Formula, Symmetry, System, Functional, Formation energy of a neutral O vacancy including the random phase approximation correction [eV]
high quartz (SiO2), -, Vac_O×, r2SCAN with the RPA's correction, 5.74
GaVO2, R-3m, Va_O×, r2SCAN with the RPA's correction, 4.68
KAlO(TeO3), Cmc21, neutral O vacancy, r2SCAN with the RPA's correction, 2.70
La4Ti3O12, R-3, Vac_O×, r2SCAN with the RPA's correction, 6.27
Ti2GeO6, P42/mnm, Vac_O×, r2SCAN with the RPA's correction, 4.45
GaAlO3, R32, Vac_O×, r2SCAN with the RPA's correction, 5.57